Calculated properties

| compound | case | method | remark | shortest Ru–Al bond length [Å] | longest Ru–Al bond length [Å] | shortest Ru–Ru bond length [Å] | max. Ru-Ru bond distance [Å] | distance from surface Ru to the bonded Cl atom of the adsorbate [Å] |
|---|---|---|---|---|---|---|---|---|
| clean RuAl(110) surface | surface Ru atom (bonded to 6 Al and 4 Ru, and to Cl of the adsorbate; 0.1 Å above the adsorbate-free surface's top heavy atom; one of 5 alike) beside reacted TiCl4 (split into Cl3Ti (on Al and Ru) and Cl (on Al and Ru)), surface coverage 1.00 nm⁻² | r²SCAN+rVV10 | other products may be lower | 2.55 | 2.69 | 2.92 | 3.04 | 2.48 |